1. Zr2Te3Se (P-3m1): DFT-HSE06 calculated band gap with spin-orbit coupling 0.00 eV
2. Al1 In7 P8 (F-43m, no. 216): DFT-HSE06 calculated band gap with spin-orbit coupling 1.67 eV
3. AuAlTe (C2/m): DFT-HSE06 calculated band gap with spin-orbit coupling 0.00 eV
4. BaAg2SnAs (I4mm): r²SCAN+rVV10 calculated band gap with spin-orbit coupling 0.00 eV
5. Ir2InB2 (Fddd): DFT-r2SCAN calculated band gap with spin-orbit coupling 0.00 eV
6. La4Ni2Au (Cc): DFT-r2SCAN calculated band gap with spin-orbit coupling 0.00 eV
7. Mg1 Sc2 Sn2 (Cmc2_1, no. 36): DFT-HSE06 calculated band gap with spin-orbit coupling 0.00 eV
8. As1 Au1 Te2 (P4/mmm, no. 123): DFT-HSE06 calculated band gap with spin-orbit coupling 0.00 eV
9. Rb2Pa2PuTe6 (C2/m): r²SCAN+rVV10 calculated band gap with spin-orbit coupling 0.00 eV
10. Fr1 Pd1 Te1 (C2/m, no. 12): DFT-HSE06 calculated band gap with spin-orbit coupling 0.00 eV
11. Au2 Bi1 Ca1 (Fm-3m, no. 225): DFT-r2SCAN calculated band gap with spin-orbit coupling 0.00 eV
12. Pd4SnTe5 (C2/m): DFT-HSE06 calculated band gap with spin-orbit coupling 0.00 eV